Calculated properties

Compound & Case & Theory & Remark & Quadrupole coupling C_Q of ¹⁷O [MHz] \\
\hline
In-Ga-Zn oxide (amorphous, 1:3:2 metal atomic ratio) & O atom (bonded to 2 Ga and 1 Zn; 3.50 Å from the defect) at interstitial H (charge -1; as H on metal; nearest metals In at 1.8 Å, In at 2.3 Å, Ga at 2.4 Å, Ga at 2.7 Å and Ga at 3.1 Å) & LAK on r²SCAN geometries & such values missed their lab check; a learned potential made the glass; usually not the lowest form at this charge; includes a lasting rearrangement of the glass & 4.61 \\